Computed values

Task: estimate the ωB97M-V/C-PCM//B3LYP-D4 result for F⁻ attack on Si(OH)3-Cl in water with cleavage of the Si–Cl bond (associative attack at 1 molar etchant, with 3 more water molecules included explicitly) (remark: this method missed its lab check).
Answer: ΔG of the reactant complex vs. separated reactants (25 °C) -3.8 kJ/mol, ΔG_TS1 relative to the sum of the isolated reactants (Si–F bond making, T = 25 °C) 18.5 kJ/mol, Gibbs free energy change for forming the intermediate adduct from the separated reactants at 25 °C -22.3 kJ/mol, relative free energy of TS2 at 25 °C (Si-Cl cleavage, separated reactants taken as zero) -22.1 kJ/mol and ΔG of the product complex vs. separated reactants (25 °C) -89.5 kJ/mol

Q: What does RPBE//rev-vdW-DF2 give for the reaction Hacac* → acac* + H* on Sc/Si-terminated ScSi(010) (axes c < a < b) (Hacac: acetylacetone (enol), acac: acetylacetonate) (remark: not checked against measurements; the program warned about an electronic state)?
A: The reaction energy relative to isolated adsorbed species, without coadsorbate interactions is -0.81 eV.

Q: What does transition-state theory on optB88-vdW//r2SCAN+rVV10 give for the reaction O-H* + MoO2Cl2 → O-MoO2Cl* + HCl at a full inhibitor layer of benzotriazole (bound by benzotriazole + OH* → C6H4N3* + H2O; 2.1 per nm²), less one molecule per cell, on a-SiO2 with an OH site density of 4.1 sites/nm² (cell footprint 1.45 nm², gas pressure set to 10 Pa) (remark: not checked against measurements; one patch of a glass that a learned potential made; the reference layer relaxed to a lower form; the slab has a lower form; with estimated vibrations)?
A: The log10 of the net turnover frequency in s⁻¹ at 250 °C, neglecting competing reactions is -1.8, the log10 of the net turnover frequency in s⁻¹ at 400 °C, neglecting competing reactions is -1.5 and the log10 of the net turnover frequency in s⁻¹ at 550 °C, neglecting competing reactions is -1.3.

Q: What does ωB97M-V//ωB97X-D3(BJ) give for gaseous Al(O)H (name: hydridooxoaluminium)?
A: The Al 3p weight in the excess-electron MO of the relaxed anion is 33 %, the Al 3s weight in the excess-electron MO of the relaxed anion is 28 %, the O 2p weight in the excess-electron MO of the relaxed anion is 18 %, the H 1s weight in the excess-electron MO of the relaxed anion is 11 %, the fraction of the relaxed anion's excess-electron orbital outside the occupied free-atom shells is 10 % and the root-mean-square orbital radius r_rms of the excess electron (relaxed anion) is 2.1 Å.

Q: What does r2SCAN+rVV10//rev-vdW-DF2 give for Sn(NO3)4(s) (molecular crystal, sp. gr. P21/c, Z(primitive) = 4) (remark: the same calculation in rev-vdW-DF2 missed its lab check on differences between like compounds)?
A: The sublimation energy excluding zero-point and thermal contributions is 100.1 kJ/mol and the solid-to-gas enthalpy change at 298 K is 94.8 kJ/mol.

Task: estimate the HSE06 result for F at the O position (FO) in hafnon (hafnium orthosilicate) (remark: the host's gap may be too narrow; this method missed its lab check).
Answer: ε(1+/1-) − Ev 5.49 eV and Ec − ε(1+/1-) 1.72 eV

Task: estimate the r2SCAN-D4//ωB97X-D3(BJ) result for the gas-phase dissociative ionization e⁻ + TaCl4(dmp) → TaCl3(dmp)⁺ + Cl + 2 e⁻ (dmp: 3-dimethylaminopropyl) (remark: not checked against measurements).
Answer: thermochemical reaction threshold ΔE(0 K) 9.84 eV

Q: What does HSE06 (relaxed in HSE06) give for the N_O defect in a-Ga-Zn-O (Ga/Zn = 5/1) (at an O site with original Ga–O bond lengths of 1.81, 1.87 and 1.96 Å) (remark: a learned potential made the glass; not checked against measurements, and a related check on crystals missed; one site in one model)?
A: The V_O filling energy per ½N2 (charge 0 vacant, -1 occupied, εF at the CBM, negative if energy is released) is -0.32 eV and the V_O filling energy per ½N2 (charge +2 vacant, -1 occupied, εF at the CBM, negative if energy is released) is -2.06 eV.

Task: estimate the rev-vdW-DF2//r2SCAN+rVV10 result for the reaction H2O → OH* + H* (dissociative adsorption) on W(110) clean surface (1.13 nm² surface cell) (remark: not checked against measurements).
Answer: pre-reaction adsorption energy, negative when bound -0.72 eV, reaction energy ΔE, separated reactants → product -1.87 eV and reaction energy ΔE, separated reactants → product, at the most favorable site found -2.01 eV

Q: What does r2SCAN+rVV10//rev-vdW-DF2 give for the decomposition of chemisorbed or physisorbed CHNH to surface-bound HCN and H on Al/Ni-terminated NiAl(110) (remark: the same calculation in rev-vdW-DF2 missed its lab check)?
A: The activation energy from the adsorbed reactant is 1.50 eV.

Q: What does HSE06+rVV10 on r2SCAN+rVV10 geometries give for Cs adatom on pristine freestanding monolayer h-BN (adsorbed state, 72-atom supercell of the sheet)?
A: The E_HOMO vs. vacuum level on the side with the atom is -2.35 eV and the lowest unoccupied molecular orbital (LUMO) energy with respect to the vacuum on the atom's side of the sheet is -1.77 eV.

Q: What does r2SCAN give for ZrO2 in the polar orthorhombic Pca2_1 structure with Ge replacing 6.25% of the cations, the dopants filling adjacent (001) cation planes of the polar phase in turn (stress-free Zr30Ge2O64 supercell, uniform polarization switching through the Pbcm phase, oxygen passing through the cation planes) (remark: the same calculation in r2SCAN+rVV10 missed its lab check; real films switch at far lower fields)?
A: The theoretical intrinsic coercivity from the steepest slope of the polarization-reversal path, forward is 17.3 MV/cm and the homogeneous-switching coercive field from the path's steepest slope, backward is 17.4 MV/cm.

Q: What does r2SCAN+rVV10 give for the band of the symmetric C-H stretch of CH3 bonded to Si (3 modes per cell) at the reacting site after the step Si-H* + SiMe3(NMe2) → Si-SiMe3* + HNMe2 on H-passivated 4H-SiC(0001) with one H per top-layer Si atom (cell area 1.0 nm²) (remark: not checked against measurements; the product may have lower forms)?
A: The infrared intensity I⊥ (per cell, field perpendicular to the surface plane) is 18 km/mol.

Q: What does r2SCAN+rVV10 give for the reaction Al-O + HF → Al-F + H-O of one molecule with one Al-O bond in HfAl2O5 in the amorphous state (at one 1.88 Å bond picked for a low product, with the attacked Al bonded to 6 O, and the leaving O to 3 Al at angles of 89° and 120° to the bond, before the molecule comes) (remark: a learned potential made the glass)?
A: The net atomic charge on the attacked Al (Bader) is 2.51 e and the leaving O Bader charge is -1.67 e.

Q: What does r2SCAN+rVV10 give for the reaction [C4H10O3P]* + HfI4 → I* + [C4H10O3P]HfI3* at a full inhibitor layer of butylphosphonic acid (bound by BuPO3H2 → PC4H10O3* + ½ H2; 5.7 per nm²), less one molecule per cell, on clean Ru(0001) surface (1.57 nm² supercell) (remark: not checked against measurements; a chelated product may be lower; the reference layer relaxed to a lower form)?
A: The final-state energy with products adsorbed, relative to reactants at infinite separation is -1.76 eV.

Q: What does LAK on r2SCAN geometries give for an O atom (bonded to 1 In, 1 Ga and 2 Zn; to 1 In, 1 Ga and 1 Zn without the defect; 3.69 Å from the defect) at an O vacancy holding one H (charge +1; as H on metal; the missing O was bonded to 1 In, 1 Ga and 2 Zn; nearest metals Zn at 1.7 Å, Zn at 1.8 Å, Ga at 2.1 Å, In at 3.0 Å and Zn at 3.2 Å) in a-InGaZnO4 (cooling rate 3 K/ps) (remark: such values missed their lab check; a learned potential made the glass; includes a lasting rearrangement of the glass)?
A: The ¹⁷O NMR quadrupolar coupling parameter C_Q is 1.75 MHz.

Task: estimate the PBE0-D3(BJ)//ωB97X-D3(BJ) result for the gas-phase dissociative electron attachment e⁻ + CoH(CO)4 → CoH(CO)3⁻ + CO (remark: not checked against measurements; the double hybrid and the other functionals disagree).
Answer: thermochemical reaction threshold ΔE(0 K) -0.22 eV

Task: estimate the CCSD(T)//ωB97X-D3(BJ) result for the gas-phase ion-pair formation e⁻ + Ga(AsH3) → Ga⁻ + AsH3⁺ + e⁻ (remark: not checked against measurements; an atom's spin-orbit lowering may be too small).
Answer: thermochemical reaction threshold ΔE(0 K) 9.54 eV

Task: estimate the RPBE//r2SCAN+rVV10 result for the etch step *PtO + *O → PtO2(g) (the Pt is an adatom, and takes O from the terrace) on Pt(111) with a terrace O coverage of 8.4 nm⁻² (1.07 nm² surface cell) (remark: not checked against measurements).
Answer: ΔE_rxn (to separated products) -1.14 eV, reaction energy with the adsorbed products as the final state -1.57 eV and desorption energy of the volatile product 0.42 eV

Q: What does HSE06 at r2SCAN's lattice give for B at the Hf position (BHf) in monoclinic hafnia (charge 0, C1 symmetry, local vibrational mode: the 3rd highest of 3, mostly of atoms other than the defect's B) (remark: its lab check passed, but had no case like this)?
A: The harmonic wavenumber is 977 cm-1.

Q: What does r2SCAN+rVV10 give for HNMe2 adsorbed on Si(110), with one H on each top Si atom (coverage 0.80 per nm², intact)?
A: The net charge of the adsorbed species by Bader partitioning is 0.02 e and the vacuum level shift upon adsorption is -0.42 eV.

Q: What does LAK on r2SCAN geometries give for a Zn atom (neighbours O at 1.91, 1.93, 1.99 and 2.00 Å; nearest metal Zn at 2.74 Å; 4.83 Å from the defect) at an O vacancy (charge +1; the missing O was bonded to 2 Ga and 1 Zn; nearest metals Ga at 1.6 Å, Ga at 1.9 Å, Zn at 2.1 Å, Zn at 3.8 Å and Ga at 3.8 Å) in amorphous In-Ga-Zn oxide (In:Ga:Zn = 1:3:2) (remark: not checked against measurements; a learned potential made the glass; the isotropic part lacks core polarization; this form is never the stable one in HSE06)?
A: The isotropic HFCC of ⁶⁷Zn is 12.0 MHz, the smallest-magnitude ⁶⁷Zn A-tensor principal component is 11.2 MHz, the ⁶⁷Zn hyperfine coupling Ayy (intermediate-magnitude principal value) is 11.6 MHz and the largest-magnitude principal component of the zinc-67 hyperfine interaction is 13.1 MHz.

Task: estimate the ωB97X-D3(BJ) result for gaseous MoCp2(OH)⁻ (singlet, anion of: bis(cyclopentadienyl)(hydroxo)molybdenum).
Answer: Mo partial atomic charge (Hirshfeld) 0.39 e, partial charge per Cp ligand (Hirshfeld) -0.51 e and Hirshfeld charge on the hydroxyl group -0.37 e

Q: What does PBEsol ΔSCF on r2SCAN+rVV10 geometries give for a surface Mo atom (bonded to 10 Mo, and to Cl of the adsorbate; level with the adsorbate-free surface's top heavy atom; one of 6 alike) beside reacted PCl3 (split into P (on Mo) and 3 × Cl (on Mo)) on clean Mo(110) surface (θ = 0.89 nm⁻²) (remark: its lab check passed, but had no case like this; other products may be lower)?
A: The Mo 3d5/2 core-level binding energy relative to EF (calibrated against one experimental peak) is 227.73 eV and the Mo 3d5/2 BE shift from the substrate signal is -0.16 eV.

Q: What does r2SCAN give for an O atom (bonded to 2 In, 1 Ga and 1 Zn; 2.84 Å from the defect) at an O vacancy holding two H (charge 0; as two H on metals; the missing O was bonded to 2 In, 1 Ga and 1 Zn; nearest metals Ga at 2.2 Å, Zn at 2.2 Å, In at 2.2 Å, In at 2.3 Å and In at 3.6 Å) in amorphous 10:1:1 indium-gallium-zinc oxide (remark: such values missed their lab check; a learned potential made the glass)?
A: The ¹⁷O NMR quadrupolar coupling parameter C_Q is 2.96 MHz and the η (EFG) is 0.19.

Task: estimate the scalar-relativistic Hartree-Fock result for a pair of neutral Ti and Cu atoms in vacuum (lowest state identified, atoms colliding head-on, vs. initial relative kinetic energy) (remark: not checked against measurements).
Answer: minimum approach distance at an energy of 3000 eV 0.3541 Å

Task: estimate the CCSD(T)//ωB97X-D3(BJ) result for the electron-induced dipolar dissociation of gaseous Co(O)H into O⁻ and CoH⁺ (remark: not checked against measurements; some of this molecule's thresholds have a large triples correction).
Answer: thermochemical reaction threshold ΔE(0 K) 10.79 eV

Q: What does transition-state theory on r2SCAN+rVV10 give for bis(cyclopentadienyl)dimethylhafnium adsorbed on Mo native oxide, modeled as a-MoO3 with 4.1 OH/nm² (cell footprint 1.46 nm², gas pressure set to 10 Pa) (remark: not checked against measurements; one patch of a glass that a learned potential made)?
A: The base-10 logarithm of the equilibrium fractional coverage of the intact adsorbate at 250 °C, without reactions is -6.4.

Task: estimate the r2SCAN on HSE06 geometries result for Al at the Si position paired with a N monovacancy (AlSi–VN) in β-silicon nitride (charge -1, spin 1/2, on the N site with 3 Si at a mean 1.73 Å, about Cs symmetry, nucleus: Si with 3 N at 1.75 to 1.76 Å, 3.02 Å from the atom with the most spin) (remark: the isotropic part lacks core polarization).
Answer: isotropic hyperfine constant a(²⁹Si) -579 MHz and ²⁹Si anisotropic HFCC A_aniso (A∥ = A_iso + 2A_aniso) -30.8 MHz

Task: estimate the PBEsol + Boltzmann transport with a constant mean free path result for Lu4B3C4 [P-1] (r2SCAN structure, axes a < b < c) (remark: the same calculation in r2SCAN missed its lab check; the mean Hall coefficient's sign depends on the scattering that is assumed; so anisotropic that a polycrystal's value can lie far from the mean).
Answer: ordinary RH at 295 K (low-field limit, directional average, negative if electron-like) 1.63 ×10⁻¹⁰ m³/C

Task: estimate the optB88-vdW//rev-vdW-DF2 result for CH3F adsorbed on Ru/Si-terminated CsCl-type RuSi(110) (remark: the same calculation in rev-vdW-DF2 missed its lab check on binding energies).
Answer: harmonic Gibbs free energy of adsorption at 10 Pa and 200 °C 0.74 eV, harmonic Gibbs free energy of adsorption at 10 Pa and 300 °C 0.93 eV and harmonic Gibbs free energy of adsorption at 10 Pa and 400 °C 1.12 eV

Task: estimate the r2SCAN+rVV10 result for a slab model of the tetragonal Hf0.5Zr0.5O2 (100) surface (P42/nmc, free-standing, 8 cation layers) (indexing basis (a, b, c) = (3.6, 3.6, 5.2) Å, interleaved Hf and Zr planes, 2×1 surface mesh, both faces bare) (remark: not checked against measurements; it may have no barrier to the lower form; only metastable).
Answer: average bond length of 2-fold coordinated O at the surface with the lower vacuum level 2.05 Å, mean Bader partial charge of O with cation coordination number 2 at the lower-vacuum-level termination -1.25 e, average bond length of 3-fold coordinated O at the surface with the lower vacuum level 2.17 Å and mean Bader partial charge of O with cation coordination number 3 at the lower-vacuum-level termination -1.31 e